Simulation summary

an isolated pair of neutral Br and Y atoms, lowest electronic state found by scalar-relativistic r²SCAN → energy of the HOMO with the atoms 0.7 Å apart -3.84 eV, energy of the HOMO with the atoms 0.8 Å apart -3.24 eV, energy of the HOMO with the atoms 0.9 Å apart -2.66 eV, energy of the HOMO with the atoms 1 Å apart -3.20 eV, energy of the HOMO with the atoms 1.1 Å apart -2.65 eV, energy of the HOMO with the atoms 1.2 Å apart -2.71 eV
bromine–rubidium neutral-atom pair in isolation, most stable electronic state found by scalar-relativistic r²SCAN → energy of the HOMO with the atoms 0.7 Å apart -3.78 eV, energy of the HOMO with the atoms 0.8 Å apart -3.13 eV, energy of the HOMO with the atoms 0.9 Å apart -2.52 eV, energy of the HOMO with the atoms 1 Å apart -1.98 eV, energy of the HOMO with the atoms 1.1 Å apart -2.80 eV, energy of the HOMO with the atoms 1.2 Å apart -2.53 eV
potassium–lead neutral-atom pair in isolation, most stable electronic state found by scalar-relativistic r²SCAN → energy of the HOMO with the atoms 0.3 Å apart -3.73 eV, energy of the HOMO with the atoms 0.35 Å apart -3.64 eV, energy of the HOMO with the atoms 0.4 Å apart -2.85 eV, energy of the HOMO with the atoms 0.45 Å apart -2.12 eV, energy of the HOMO with the atoms 0.5 Å apart -2.96 eV, energy of the HOMO with the atoms 0.6 Å apart -3.59 eV
tellurium–mercury neutral-atom pair in isolation, most stable electronic state found by scalar-relativistic r²SCAN → energy of the HOMO with the atoms 0.4 Å apart -4.22 eV, energy of the HOMO with the atoms 0.45 Å apart -3.39 eV, energy of the HOMO with the atoms 0.5 Å apart -3.15 eV, energy of the HOMO with the atoms 0.6 Å apart -3.92 eV, energy of the HOMO with the atoms 0.7 Å apart -2.42 eV, energy of the HOMO with the atoms 0.8 Å apart -2.17 eV
chlorine–tantalum neutral-atom pair in isolation, most stable electronic state found by scalar-relativistic r²SCAN → energy of the HOMO with the atoms 0.3 Å apart -3.45 eV, energy of the HOMO with the atoms 0.35 Å apart -3.88 eV, energy of the HOMO with the atoms 0.4 Å apart -3.42 eV, energy of the HOMO with the atoms 0.45 Å apart -4.07 eV, energy of the HOMO with the atoms 0.5 Å apart -4.04 eV, energy of the HOMO with the atoms 0.6 Å apart -4.04 eV
an isolated pair of neutral Mn and Kr atoms, lowest electronic state found by scalar-relativistic r²SCAN → energy of the HOMO with the atoms 0.6 Å apart -4.53 eV, energy of the HOMO with the atoms 0.7 Å apart -4.85 eV, energy of the HOMO with the atoms 0.8 Å apart -5.25 eV, energy of the HOMO with the atoms 0.9 Å apart -4.88 eV, energy of the HOMO with the atoms 1 Å apart -4.79 eV, energy of the HOMO with the atoms 1.1 Å apart -5.21 eV
zinc–iodine neutral-atom pair in isolation, most stable electronic state found by scalar-relativistic r²SCAN → energy of the HOMO with the atoms 1.3 Å apart -3.71 eV, energy of the HOMO with the atoms 1.4 Å apart -3.99 eV, energy of the HOMO with the atoms 1.5 Å apart -4.22 eV, energy of the HOMO with the atoms 1.6 Å apart -4.42 eV, energy of the HOMO with the atoms 1.8 Å apart -4.77 eV, energy of the HOMO with the atoms 2 Å apart -5.10 eV
fluorine–aluminum neutral-atom pair in isolation, most stable electronic state found by scalar-relativistic r²SCAN → energy of the HOMO with the atoms 0.35 Å apart -6.23 eV, energy of the HOMO with the atoms 0.4 Å apart -5.66 eV, energy of the HOMO with the atoms 0.45 Å apart -5.23 eV, energy of the HOMO with the atoms 0.5 Å apart -4.87 eV, energy of the HOMO with the atoms 0.6 Å apart -4.32 eV, energy of the HOMO with the atoms 0.7 Å apart -3.85 eV
strontium–osmium neutral-atom pair in isolation, most stable electronic state found by scalar-relativistic r²SCAN → energy of the HOMO with the atoms 0.8 Å apart -4.19 eV, energy of the HOMO with the atoms 0.9 Å apart -5.38 eV, energy of the HOMO with the atoms 1 Å apart -6.03 eV, energy of the HOMO with the atoms 1.1 Å apart -5.66 eV, energy of the HOMO with the atoms 1.2 Å apart -5.39 eV, energy of the HOMO with the atoms 1.3 Å apart -5.18 eV
neon–tellurium neutral-atom pair in isolation, most stable electronic state found by scalar-relativistic r²SCAN → energy of the HOMO with the atoms 3 Å apart -5.45 eV, energy of the HOMO with the atoms 3.25 Å apart -5.47 eV
zinc–technetium neutral-atom pair in isolation, most stable electronic state found by scalar-relativistic r²SCAN → energy of the HOMO with the atoms 2.2 Å apart -4.17 eV, energy of the HOMO with the atoms 2.4 Å apart -3.89 eV
antimony–tellurium neutral-atom pair in isolation, most stable electronic state found by scalar-relativistic r²SCAN → energy of the HOMO with the atoms 1.4 Å apart -2.96 eV, energy of the HOMO with the atoms 1.5 Å apart -3.10 eV, energy of the HOMO with the atoms 1.6 Å apart -3.23 eV, energy of the HOMO with the atoms 1.8 Å apart -3.51 eV, energy of the HOMO with the atoms 2 Å apart -3.83 eV, energy of the HOMO with the atoms 2.2 Å apart -4.17 eV
an isolated pair of neutral Ag and Re atoms, lowest electronic state found by scalar-relativistic r²SCAN → energy of the HOMO with the atoms 0.4 Å apart -4.95 eV, energy of the HOMO with the atoms 0.45 Å apart -4.22 eV, energy of the HOMO with the atoms 0.5 Å apart -3.96 eV, energy of the HOMO with the atoms 0.6 Å apart -4.52 eV, energy of the HOMO with the atoms 0.7 Å apart -4.73 eV, energy of the HOMO with the atoms 0.8 Å apart -4.35 eV
an isolated pair of neutral He and I atoms, lowest electronic state found by scalar-relativistic r²SCAN → energy of the HOMO with the atoms 0.35 Å apart -2.09 eV, energy of the HOMO with the atoms 0.4 Å apart -1.87 eV, energy of the HOMO with the atoms 0.45 Å apart -1.84 eV, energy of the HOMO with the atoms 0.5 Å apart -2.10 eV, energy of the HOMO with the atoms 0.6 Å apart -2.58 eV, energy of the HOMO with the atoms 0.7 Å apart -2.93 eV
helium–magnesium neutral-atom pair in isolation, most stable electronic state found by scalar-relativistic r²SCAN → energy of the HOMO with the atoms 2 Å apart -4.31 eV, energy of the HOMO with the atoms 2.2 Å apart -4.43 eV, energy of the HOMO with the atoms 2.4 Å apart -4.53 eV, energy of the HOMO with the atoms 2.6 Å apart -4.61 eV, energy of the HOMO with the atoms 2.8 Å apart -4.67 eV, energy of the HOMO with the atoms 3 Å apart -4.72 eV
neon–hafnium neutral-atom pair in isolation, most stable electronic state found by scalar-relativistic r²SCAN → energy of the HOMO with the atoms 1.2 Å apart -2.97 eV, energy of the HOMO with the atoms 1.3 Å apart -2.87 eV, energy of the HOMO with the atoms 1.4 Å apart -2.85 eV, energy of the HOMO with the atoms 1.5 Å apart -2.86 eV, energy of the HOMO with the atoms 1.6 Å apart -2.90 eV, energy of the HOMO with the atoms 1.8 Å apart -3.02 eV
argon–potassium neutral-atom pair in isolation, most stable electronic state found by scalar-relativistic r²SCAN → energy of the HOMO with the atoms 2.8 Å apart -2.39 eV, energy of the HOMO with the atoms 3 Å apart -2.41 eV, energy of the HOMO with the atoms 3.25 Å apart -2.45 eV, energy of the HOMO with the atoms 3.5 Å apart -2.48 eV
an isolated pair of neutral Be and Fe atoms, lowest electronic state found by scalar-relativistic r²SCAN → energy of the HOMO with the atoms 1.4 Å apart -4.07 eV, energy of the HOMO with the atoms 1.5 Å apart -3.95 eV, energy of the HOMO with the atoms 1.6 Å apart -3.85 eV, energy of the HOMO with the atoms 1.8 Å apart -4.24 eV, energy of the HOMO with the atoms 2 Å apart -4.41 eV
an isolated pair of neutral Ge and Se atoms, lowest electronic state found by scalar-relativistic r²SCAN → energy of the HOMO with the atoms 2 Å apart -6.84 eV
sulfur–iron neutral-atom pair in isolation, most stable electronic state found by scalar-relativistic r²SCAN → energy of the HOMO with the atoms 1.8 Å apart -4.93 eV
rhenium–platinum neutral-atom pair in isolation, most stable electronic state found by scalar-relativistic r²SCAN → energy of the HOMO with the atoms 0.45 Å apart -3.44 eV, energy of the HOMO with the atoms 0.5 Å apart -4.02 eV, energy of the HOMO with the atoms 0.6 Å apart -4.31 eV, energy of the HOMO with the atoms 0.7 Å apart -4.61 eV, energy of the HOMO with the atoms 0.8 Å apart -5.20 eV, energy of the HOMO with the atoms 0.9 Å apart -5.19 eV
niobium–lanthanum neutral-atom pair in isolation, most stable electronic state found by scalar-relativistic r²SCAN → energy of the HOMO with the atoms 0.8 Å apart -4.17 eV, energy of the HOMO with the atoms 0.9 Å apart -3.81 eV, energy of the HOMO with the atoms 1 Å apart -3.90 eV, energy of the HOMO with the atoms 1.1 Å apart -4.65 eV, energy of the HOMO with the atoms 1.2 Å apart -4.28 eV, energy of the HOMO with the atoms 1.3 Å apart -3.85 eV
an isolated pair of neutral Ru and Cs atoms, lowest electronic state found by scalar-relativistic r²SCAN → energy of the HOMO with the atoms 1.4 Å apart -4.89 eV, energy of the HOMO with the atoms 1.5 Å apart -5.00 eV, energy of the HOMO with the atoms 1.6 Å apart -4.72 eV, energy of the HOMO with the atoms 1.8 Å apart -4.09 eV, energy of the HOMO with the atoms 2 Å apart -3.45 eV, energy of the HOMO with the atoms 2.2 Å apart -3.04 eV
an isolated pair of neutral Kr and Mo atoms, lowest electronic state found by scalar-relativistic r²SCAN → energy of the HOMO with the atoms 0.7 Å apart -4.68 eV, energy of the HOMO with the atoms 0.8 Å apart -4.40 eV, energy of the HOMO with the atoms 0.9 Å apart -4.38 eV, energy of the HOMO with the atoms 1 Å apart -4.58 eV, energy of the HOMO with the atoms 1.1 Å apart -4.08 eV, energy of the HOMO with the atoms 1.2 Å apart -4.46 eV
chromium–tin neutral-atom pair in isolation, most stable electronic state found by scalar-relativistic r²SCAN → energy of the HOMO with the atoms 2.2 Å apart -4.24 eV, energy of the HOMO with the atoms 2.4 Å apart -4.26 eV
hydrogen–tin neutral-atom pair in isolation, most stable electronic state found by scalar-relativistic r²SCAN → energy of the HOMO with the atoms 0.05 Å apart -5.77 eV, energy of the HOMO with the atoms 0.07 Å apart -5.75 eV, energy of the HOMO with the atoms 0.1 Å apart -5.72 eV, energy of the HOMO with the atoms 0.125 Å apart -5.71 eV, energy of the HOMO with the atoms 0.15 Å apart -5.70 eV, energy of the HOMO with the atoms 0.2 Å apart -5.69 eV
iridium–bismuth neutral-atom pair in isolation, most stable electronic state found by scalar-relativistic r²SCAN → energy of the HOMO with the atoms 0.45 Å apart -3.93 eV, energy of the HOMO with the atoms 0.5 Å apart -4.40 eV, energy of the HOMO with the atoms 0.6 Å apart -2.03 eV, energy of the HOMO with the atoms 0.7 Å apart -3.03 eV, energy of the HOMO with the atoms 0.8 Å apart -3.66 eV, energy of the HOMO with the atoms 0.9 Å apart -4.61 eV
copper–ruthenium neutral-atom pair in isolation, most stable electronic state found by scalar-relativistic r²SCAN → energy of the HOMO with the atoms 0.7 Å apart -3.88 eV, energy of the HOMO with the atoms 0.8 Å apart -3.92 eV, energy of the HOMO with the atoms 0.9 Å apart -3.95 eV, energy of the HOMO with the atoms 1 Å apart -3.97 eV, energy of the HOMO with the atoms 1.1 Å apart -3.99 eV, energy of the HOMO with the atoms 1.2 Å apart -4.03 eV
iron–thallium neutral-atom pair in isolation, most stable electronic state found by scalar-relativistic r²SCAN → energy of the HOMO with the atoms 0.8 Å apart -4.60 eV, energy of the HOMO with the atoms 0.9 Å apart -4.59 eV, energy of the HOMO with the atoms 1 Å apart -5.20 eV, energy of the HOMO with the atoms 1.1 Å apart -5.30 eV, energy of the HOMO with the atoms 1.2 Å apart -5.09 eV, energy of the HOMO with the atoms 1.3 Å apart -4.32 eV
nitrogen–bismuth neutral-atom pair in isolation, most stable electronic state found by scalar-relativistic r²SCAN → energy of the HOMO with the atoms 1.1 Å apart -3.21 eV, energy of the HOMO with the atoms 1.2 Å apart -4.05 eV, energy of the HOMO with the atoms 1.3 Å apart -4.80 eV, energy of the HOMO with the atoms 1.4 Å apart -5.38 eV, energy of the HOMO with the atoms 1.5 Å apart -5.81 eV, energy of the HOMO with the atoms 1.6 Å apart -6.13 eV
an isolated pair of neutral O and Ar atoms, lowest electronic state found by scalar-relativistic r²SCAN → energy of the HOMO with the atoms 1.4 Å apart -6.48 eV, energy of the HOMO with the atoms 1.5 Å apart -6.58 eV, energy of the HOMO with the atoms 1.6 Å apart -6.67 eV, energy of the HOMO with the atoms 1.8 Å apart -6.92 eV, energy of the HOMO with the atoms 2 Å apart -7.15 eV, energy of the HOMO with the atoms 2.2 Å apart -7.40 eV
magnesium–nickel neutral-atom pair in isolation, most stable electronic state found by scalar-relativistic r²SCAN → energy of the HOMO with the atoms 1.6 Å apart -3.09 eV, energy of the HOMO with the atoms 1.8 Å apart -3.82 eV, energy of the HOMO with the atoms 2 Å apart -3.94 eV, energy of the HOMO with the atoms 2.2 Å apart -4.05 eV